Simulation summary

Calculations on SiF/Mo(110) (in-plane cell area 1.12 nm²) with r2SCAN+rVV10//rev-vdW-DF2 (remark: lies above a mixture of thinner and denser layers in rev-vdW-DF2) yield a mean formation energy per adsorbate (5.3 per nm², against HF(g), SiH4(g) and H2(g)) of -2.80 eV. Calculations on an H that isn't a hydroxyl's at interstitial H (charge 0; with a neutral H atom or a hole on O) in non-crystalline In-Zn oxide of metal composition In:Zn = 1:3 with LAK on r2SCAN geometries (remark: a learned potential made the glass; such forms are almost never the stable ones; some sites aren't minima in HSE06; most sites ionize in HSE06) yield an isotropic ¹H hyperfine coupling (mean over 11 sites) of 735 MHz, an isotropic ¹H hyperfine coupling (lowest of 11 sites) of 295 MHz, an isotropic ¹H hyperfine coupling (highest of 11 sites) of 1071 MHz and a scatter (1σ) of the isotropic ¹H hyperfine coupling (over 11 sites) of 190 MHz. With r2SCAN+rVV10, we obtain for planar-constrained hexagonal h-GaN doped with Ge on 12.5% of cation sites and charge-balanced by 4.17% cation vacancies (fully relaxed Ga<sub>40</sub>Ge<sub>6</sub>N<sub>48</sub> supercell, one special quasi-random structure) a volume per cation site of 22.01 Å³ and a c/a ratio of 1.432. With r2SCAN, we obtain for an O atom (bonded to 1 In and 2 Ga; 2.79 Å from the defect) at an O vacancy holding two H (charge +2; as one H on metal and a hydroxyl; the missing O was bonded to 2 In and 1 Ga; nearest metals Ga at 1.8 Å, In at 2.3 Å, In at 2.4 Å, Ga at 3.2 Å and In at 3.4 Å) in low-density amorphous InGaZnO<sub>4</sub> (5.24 g/cm³) (remark: not checked against measurements; a learned potential made the glass; without the cell's charged background, about 0.2 eV higher per unit of positive charge; with the core hole its sign may differ) an initial-state O 1s binding-energy shift (relative to its element's mean in the defect-free film) of 0.52 eV and an initial-state O 1s binding-energy shift (relative to the same atom without the defect) of 0.12 eV. Calculations on gaseous SeHF with PBE0-D3(BJ) yield a Se-H distance (centre to ligand) of 1.472 Å, a Se-F distance (centre to ligand) of 1.753 Å, an intrinsic atomic orbital charge on the central Se of 0.40 e and a Bader charge on the central Se of 0.70 e. Calculations on interstitial Ta in β-Si3N4 in P63/m with r2SCAN with HSE06 band edges (remark: a lower state may be missing; spin-orbit coupling matters here, and is left out; less sure for a partly filled d or f shell; an unsure finite-size correction; the host's gap may be too narrow) yield a transition level above valence band (+3/+2) of 0.72 eV and a transition level below conduction band (+3/+2) of 5.04 eV. Calculations on a Ga atom (bonded to 4 O at 1.81 to 1.89 Å) (the lower in coupling of 2 such) in non-crystalline Ga-Zn oxide of metal composition Ga:Zn = 1:1 (defect-free, melt-quenched sample 1) with r2SCAN (remark: such values missed their lab check; a learned potential made the glass) yield a quadrupole coupling C_Q of ⁷¹Ga of 11.9 MHz and a field-gradient asymmetry η of 0.87. Calculations on N on O's site in amorphous In-Zn oxide (In:Zn = 1:1) (mean over 5 sites with 3 In + 1 Zn around the defect's anion, Fermi level at the conduction band minimum, against ½N2 and ½O2) with HSE06 (remark: a learned potential made the glass; not checked against measurements, and a related check on crystals missed) yield a formation energy (charge -1) of 4.22 eV. Calculations on the reaction 1/2 F2(g) → F(surface) on 1L-MoS<sub>2</sub> after adsorption of 11.5 F/nm² (surface area of 1.40 nm² per cell) with rev-vdW-DF2//r2SCAN+rVV10 (remark: not checked against measurements; a rebuilt layer, which a real surface needn't reach; its electronic state is in doubt) yield a mean reaction energy (from zero up to this coverage) of -1.89 eV and a mean reaction energy (from 5.7 per nm² up to this coverage) of -1.99 eV. Calculations on the gas-phase reaction HfI4 + SiH(NH2)3 → HfHI3 + SiI(NH2)3 (second reactant: a molecular model of a hydride on nitride; surface modeled: silicon nitride) with PBE0-D3(BJ)//ωB97X-D3(BJ) (remark: not checked against measurements) yield a reaction enthalpy at 298 K of 94.3 kJ/mol. With r2SCAN, we obtain for Cr-substituted polar orthorhombic Hf<sub>0.5</sub>Zr<sub>0.5</sub>O<sub>2</sub> with Cr on 18.8% of cation sites and 4.69% of the O sites vacant to compensate it (fully relaxed Hf<sub>13</sub>Zr<sub>13</sub>Cr<sub>6</sub>O<sub>61</sub> supercell, one special quasi-random structure) a mean static permittivity (at fixed strain) of 23.4, a static permittivity along the long axis a (at fixed strain) of 20.5, a static permittivity along b (at fixed strain) of 23.5 and a static permittivity along the polar axis c (at fixed strain) of 26.3. With RPBE//rev-vdW-DF2, we obtain for the reaction Rh(cod)(Cp)* → Rh(cyclo[CH2CH2CHCHCH2CHCHCH])(Cp)* + H* on Rh(111) precovered with 10.2 H per nm² (1.57 nm² cell, cod: 1,5-cyclooctadiene) (remark: the reactant is unbound in this method, so this means little) an activation barrier from the adsorbed reactant of 0.68 eV. Calculations on the reaction AlH* + 2 F* → Al vacancy + AlHF2(g) at a top Al atom (originally bonded to 3 O and 3 F) on α-Al<sub>2</sub>O<sub>3</sub>(0001) slab with a fluorinated surface holding 15.3 F per nm² (surface area of 1.37 nm² per cell) with rev-vdW-DF2//r2SCAN+rVV10 (remark: not checked against measurements) yield a desorption energy of the etch product of 3.53 eV. Calculations on the gas-phase dissociative ionization e⁻ + InCl(OiPr) → In(OiPr)⁺ + Cl + 2 e⁻ with r2SCAN-D4//ωB97X-D3(BJ) (remark: not checked against measurements) yield a thermochemical threshold energy at 0 K of 10.39 eV. Calculations on a pair of neutral Co and Tl atoms in vacuum (head-on approach along the lowest potential curve found, at the stated c.m. energy) with scalar-relativistic MP2 (remark: not checked against measurements) yield a distance of closest approach (at 300 eV) of 0.892 Å. Calculations on H_i near the Al<sub>2</sub>SiO<sub>5</sub>/GaN(0001) interface (5.1 Å into the GaN from interface 2, the N face, (000-1), of GaN against Al2SiO5, bonded to 1 Ga + 1 N at charge +1, bonded to 3 Ga at charge -1) with HISS (remark: one site in one model; the same calculation in HSE06 missed its lab check) yield an effective correlation energy U (charge 0) of -1.86 eV. With harmonic transition-state theory on r2SCAN+rVV10//rev-vdW-DF2, we obtain for the CH<sub>3</sub>NCCH<sub>2</sub>* → CH<sub>3</sub>NC* + CH<sub>2</sub>* reaction on silicon-terminated MnP-type RhSi(011) (axes b < a < c) (remark: the same calculation in rev-vdW-DF2 missed its lab check on barriers) a log10 of the forward rate constant in s⁻¹ (200 °C) of -2.3, a log10 of the forward rate constant in s⁻¹ (300 °C) of 0.4, a log10 of the forward rate constant in s⁻¹ (400 °C) of 2.3, a log10 of the backward rate constant in s⁻¹ (300 °C, per site at unit coverages) of 8.5 and a log10 of the reaction probability per collision from the gas (300 °C) of 0.0. Calculations on CHC on the (0001) surface of ruthenium precovered with 5.9 iodine atoms per nm² (in-plane cell area 1.02 nm²) with r2SCAN+rVV10//rev-vdW-DF2 (remark: the same calculation in rev-vdW-DF2 missed its lab check on clean surfaces) yield a formation energy (against CH4(g) and H2(g)) of 3.27 eV and a change in adsorption energy from the clean surface (positive if weaker) of 1.28 eV. With r2SCAN + transition-state theory with a kT/h prefactor, we obtain for an O vacancy near the interface of amorphous ZrO2 on amorphous Al2O3 (1.9 Å into the amorphous Al2O3 from interface 1, total charge +1, reaction: H in the O vacancy → the vacancy + H on a nearby anion) (remark: one path at one site in one model; the reactants have a lower arrangement; not checked against measurements) a log10 of the zero-point-corrected forward rate per second (at 125 °C) of -14.2 and a log10 of the zero-point-corrected forward rate per second (at 400 °C) of -2.9. Calculations on the SiCl<sub>3</sub>N(C(CH<sub>3</sub>)(NCH<sub>3</sub>))(CH<sub>3</sub>) adsorbate on Ni–Si-terminated NiSi(111) with rev-vdW-DF2 (remark: a lower, chelated state may have been missed) yield a zero-point energy change on adsorption of 0.02 eV, a net Bader charge on the adsorbate of -1.35 e, a work function change on adsorption (one adsorbate per 1.54 nm²) of -0.44 eV and a highest harmonic wavenumber of the adsorbate of 3067 cm-1. With PBEsol, we obtain for Zr5Sn3N in P63/mcm (r2SCAN structure) a ballistic conductance per area (across the (0001) plane) of 0.359 ×10¹⁵ S/m², a ballistic conductance per area (across the (10-10) plane) of 0.247 ×10¹⁵ S/m², a ballistic conductance per area (across the (11-20) plane) of 0.251 ×10¹⁵ S/m² and a ballistic conductance per area (across the (10-11) plane) of 0.335 ×10¹⁵ S/m². With PBEsol ΔSCF on r2SCAN+rVV10 geometries, we obtain for an O atom (bonded to S, and to Al of the surface) of intact adsorbed SO2 on clean NiAl(110) surface (adsorbate coverage of 1.08 per nm²) (remark: its lab check passed, but had no case like this) a core-level O 1s binding energy (from the Fermi level, calibrated to one measured line) of 531.05 eV. Calculations on Ga-site In in free-standing GaS single layer with rev-vdW-DF2 yield a most stable charge with Fermi level in mid gap of 0.00 e. Calculations on a pair of neutral Ti and Kr atoms in vacuum (lowest-lying state found, measured from the free-atom dissociation limit) with scalar-relativistic PBE0 (remark: not checked against measurements) yield an interaction energy (0.6 Å apart) of 781.3 eV, an interaction energy (0.7 Å apart) of 485.4 eV, an interaction energy (0.8 Å apart) of 309.9 eV, an interaction energy (0.9 Å apart) of 199.7 eV, an interaction energy (1 Å apart) of 130.3 eV and an interaction energy (1.1 Å apart) of 87.14 eV.